Computed values

amorphous InGaZnO4 of low density (5.24 g/cm³), O atom (bonded to 1 Ga and 2 Zn; 3.41 Å from the defect) at interstitial H (charge +1; as a hydroxyl; nearest metals Zn at 2.4 Å, Zn at 2.4 Å, Zn at 2.7 Å, In at 2.8 Å and Ga at 2.9 Å); HSE06 on r2SCAN geometries (remark: such values missed their lab check; a learned potential made the glass; includes a lasting rearrangement of the glass; the sign means little, as η is near 1); quadrupole coupling C_Q of ¹⁷O -4.22 MHz
amorphous oxide of In and Ga in the atomic ratio 1:2, O atom (bonded to 1 In and 3 Ga; to 1 In and 2 Ga without the defect; 2.40 Å from the defect) at an O vacancy with one H 2.7 Å away (charge -1; as H on metal; the missing O was bonded to 1 In and 2 Ga; the metals nearest to the vacant site are Ga at 0.8 Å, In at 2.3 Å, Ga at 2.8 Å, Ga at 3.2 Å and Ga at 3.5 Å); LAK on r2SCAN geometries (remark: such values missed their lab check; a learned potential made the glass; metals trap two of the electrons, and in HSE06 such forms are almost never as stable as charge +1); quadrupole coupling C_Q of ¹⁷O 4.24 MHz
amorphous oxide of In and Zn in the atomic ratio 1:5, O atom (bonded to 1 In and 3 Zn; 3.43 Å from the defect) at interstitial H (charge +1; as a hydroxyl; nearest metals Zn at 2.4 Å, Zn at 2.5 Å, Zn at 2.5 Å, Zn at 2.6 Å and Zn at 2.6 Å); LAK on r2SCAN geometries (remark: such values missed their lab check; a learned potential made the glass; includes a lasting rearrangement of the glass); quadrupole coupling C_Q of ¹⁷O 2.02 MHz
In-Ga-Zn oxide (amorphous, 3:1:2 metal atomic ratio), O atom (bonded to 3 In and 1 Zn; to 4 In without the defect; 3.98 Å from the defect) at interstitial H (charge +1; as a hydroxyl; nearest metals Zn at 2.3 Å, Zn at 2.5 Å, Zn at 2.8 Å, Ga at 3.1 Å and Zn at 3.1 Å); HSE06 on r2SCAN geometries (remark: such values missed their lab check; a learned potential made the glass); quadrupole coupling C_Q of ¹⁷O 2.03 MHz
amorphous oxide of Ga and Zn in the atomic ratio 5:1, O atom (bonded to 3 Ga; 3.54 Å from the defect) at interstitial H (charge +1; as a hydroxyl; nearest metals Ga at 2.5 Å, Ga at 2.6 Å, Ga at 3.1 Å, Ga at 3.4 Å and Ga at 3.5 Å); LAK on r2SCAN geometries (remark: such values missed their lab check; a learned potential made the glass); quadrupole coupling C_Q of ¹⁷O 5.36 MHz
In-Ga-Zn oxide (amorphous, 1:1:4 metal atomic ratio), O atom (bonded to 2 In and 2 Zn at 1.92 to 2.27 Å), defect-free quenched configuration #5; HSE06 on r2SCAN geometries (remark: such values missed their lab check; a learned potential made the glass; the sign means little, as η is near 1); quadrupole coupling C_Q of ¹⁷O 3.09 MHz
In-Ga-Zn oxide (amorphous, 4:1:1 metal atomic ratio), O atom (bonded to 4 In; 3.17 Å from the defect) at interstitial H (charge +1; as a hydroxyl; nearest metals Zn at 2.5 Å, In at 2.6 Å, In at 2.6 Å, In at 3.3 Å and Zn at 3.4 Å); LAK on r2SCAN geometries (remark: such values missed their lab check; a learned potential made the glass); quadrupole coupling C_Q of ¹⁷O -1.50 MHz
In-Ga-Zn oxide (amorphous, 2:1:3 metal atomic ratio), O atom (bonded to 3 In; 3.21 Å from the defect) at an O vacancy (charge 0; the missing O was bonded to 2 In and 2 Zn; nearest metals In at 1.6 Å, Zn at 1.8 Å, In at 2.3 Å, Zn at 2.5 Å and Zn at 3.4 Å); LAK on r2SCAN geometries (remark: such values missed their lab check; a learned potential made the glass); quadrupole coupling C_Q of ¹⁷O 4.19 MHz
In-Ga-Zn oxide (amorphous, 2:3:1 metal atomic ratio), O atom (of a hydroxyl; neighbours Ga at 2.03 Å (which has 5 O), Ga at 2.05 Å (6 O), Ga at 2.28 Å (6 O); H at 0.978 Å; 0.98 Å from the defect) at interstitial H (charge +1; as a hydroxyl; nearest metals Ga at 2.4 Å, Ga at 2.5 Å, In at 2.7 Å, Ga at 2.9 Å and Ga at 3.0 Å); r2SCAN (remark: such values missed their lab check; a learned potential made the glass; the sign means little, as η is near 1); quadrupole coupling C_Q of ¹⁷O -6.04 MHz; field-gradient asymmetry η 0.91
amorphous oxide of Ga and Zn in the atomic ratio 2:1, O atom (bonded to 2 Ga and 1 Zn at 1.84 to 2.02 Å), defect-free quenched configuration #7; r2SCAN (remark: such values missed their lab check; a learned potential made the glass); quadrupole coupling C_Q of ¹⁷O 6.27 MHz; field-gradient asymmetry η 0.41
amorphous oxide of Ga and Zn in the atomic ratio 1:1, O atom (bonded to 3 Zn; 3.08 Å from the defect) at an O vacancy holding one H (charge +1; as H on metal; the missing O was bonded to 2 Ga and 1 Zn; nearest metals Ga at 1.8 Å, Zn at 2.0 Å, Ga at 2.8 Å, Ga at 3.5 Å and Ga at 3.6 Å); r2SCAN (remark: such values missed their lab check; a learned potential made the glass); quadrupole coupling C_Q of ¹⁷O 3.12 MHz; field-gradient asymmetry η 0.76
amorphous oxide of In and Ga in the atomic ratio 1:5, O atom (bonded to 3 Ga; 2.87 Å from the defect) at an O vacancy (charge 0; the missing O was bonded to 3 Ga; nearest metals Ga at 1.5 Å, Ga at 1.5 Å, Ga at 3.4 Å, Ga at 3.7 Å and Ga at 3.7 Å); LAK on r2SCAN geometries (remark: such values missed their lab check; a learned potential made the glass; includes a lasting rearrangement of the glass); quadrupole coupling C_Q of ¹⁷O 4.56 MHz